Calculated properties

Task: estimate the HSE06 hybrid DFT result for a Hf atom (bonded to 6 O at 1.96 to 2.33 Å; 2.3 Å from the defect's centre; 0.6 Å into the amorphous HfO2 from the interface) at an O vacancy (charge 0; 1.3 Å into the amorphous In2O3 from the interface) in a stack of a-HfO<sub>2</sub>/a-In<sub>2</sub>O<sub>3</sub> stack (remark: one small model of the interface).
Answer: IAO-derived net atomic charge q(Hf) in the ground state 1.49 e